DFT results

| compound | symmetry | system | functional | remark | formation energy with the Fermi level at midgap [eV] |
|---|---|---|---|---|---|
| In2MoO4(TeO3)2 | P21/c | Te on In's site, site 4e at 0.18 0.74 0.13, in the growth that favours it most | r2SCAN+rVV10 with HSE06 band edges | further charges may be stable | 0.67 |
| ilmenite-type calcium metastannate | - | Cr-for-Sn substitution (Cr$_{Sn}$), defect formation energy minimized over growth conditions | r2SCAN with HSE06 band edges | - | 1.01 |
| c-indium sesquioxide | - | S-for-O substitution (S$_{O}$), defect formation energy minimized over growth conditions | r2SCAN with HSE06 band edges | further charges may be stable | 1.18 |
| benitoite-type KMgP$_{3}$O$_{9}$ | - | K self-interstitial (K$_{i}$), defect formation energy minimized over growth conditions | r2SCAN with HSE06 band edges | further charges may be stable | 1.11 |
| orthorhombic Mg$_{2}$VN$_{3}$ | Cmc2$_{1}$, orthorhombic | Si-for-vanadium substitution (Si$_{V}$), defect formation energy minimized over growth conditions | r2SCAN with HSE06 band edges | further charges may be stable | 1.14 |
| tetragonal tungstic oxide | P-42$_{1}$m, tetragonal | O self-interstitial (O$_{i}$), defect formation energy minimized over growth conditions | r2SCAN with HSE06 band edges | The perfect crystal gains by a distortion that a defect or a carrier set off in another calculation, so it is probably unstable at 0 K, and these numbers are for the undistorted form | 2.51 |
| orthorhombic Mg$_{2}$GeSiN$_{4}$ | Pmn2$_{1}$, orthorhombic | Al-for-Ge substitution (Al$_{Ge}$), defect formation energy minimized over growth conditions | r2SCAN with HSE06 band edges | further charges may be stable | 0.40 |
| orthorhombic BaZn$_{2}$O$_{3}$ | Immm, orthorhombic | Cl-for-O substitution (Cl$_{O}$), Wyckoff position 2c at (0.5, 0.5, 0), growth conditions giving the defect its lowest formation energy | r2SCAN with HSE06 band edges | further charges may be stable | 1.62 |
| monoclinic Ba$_{3}$Bi$_{2}$(PO$_{4}$)$_{4}$ | C2/c, monoclinic | Bi-on-Ba antisite (Bi$_{Ba}$), 4e site, x = 0, y = 0.05, z = 0.25, in the growth limit that most favours the defect | r2SCAN with HSE06 band edges | - | 0.07 |
| monoclinic HfSnSi$_{2}$O$_{7}$ | C2, monoclinic | Si-on-Hf antisite (Si$_{Hf}$), defect formation energy minimized over growth conditions | r2SCAN with HSE06 band edges | - | 2.53 |
| CsNbB2O6 | Pmn21 | W on Nb's site, in the growth that favours it most | r2SCAN with HSE06 band edges | - | -0.84 |
| rhombohedral SnGe$_{7}$Te$_{8}$ | R3m, rhombohedral | Sn-on-Ge antisite (Sn$_{Ge}$), 9b lattice site, (x, y, z) = (0.17, 0.83, 0.33), growth limit where this defect forms most easily | r2SCAN+rVV10 with HSE06 band edges | - | 0.03 |